Calculated properties

crystal, symmetry, system, theory, θ_D from the mean sound velocity [K]
HfRh2AsP, P3m1, 1 + 1 superlattice, PET-OMat-S (machine-learned potential), 302.1
InGaAs2, No. 156, 3 + 3 superlattice, GGA-PBEsol, 266.2
W2Pt2AlCu, No. 99, 1 + 1 superlattice, EAM (force field), 213.5
Mo2SiP, No. 26, 1 + 1 superlattice, PET-OMAD-S (machine-learned potential), 515.4
MoWAl10, No. 150, 2 + 2 superlattice, GGA-PBEsol, 599.1
Ti2TaMoCu2, No. 99, 1 + 1 superlattice, EAM (force field), 322.5
Ba3PtPd4Au4, C2/m, 1 + 1 superlattice, PET-OMat-S (machine-learned potential), 195.9
Zn4S2TeSe, No. 82, 1 + 1 superlattice, Stillinger-Weber (force field), 315.6